With r2SCAN, we obtain for AlRu5 (space group P-6m2, no. 187) a phonon-limited resistivity at 300 K of 13 μΩ cm.
Calculations on zinc-blende MgSe (space group F-43m) (at 1 GPa) with PET-OMAD-S (machine-learned potential) yield a longitudinal speed of sound in a polycrystal of 4.372 km/s, a transverse speed of sound in a polycrystal of 1.818 km/s and an elastic Debye temperature of 207.8 K.
With vdW-DF3-opt2, we obtain for HgS2Sn (space group P-3m1, no. 164) a calculated band gap of 0.2 eV.
With r2SCAN+SOC, we obtain for Nb4Si4TaTi3 (space group C2/m, no. 12) a calculated band gap of 0.0 eV.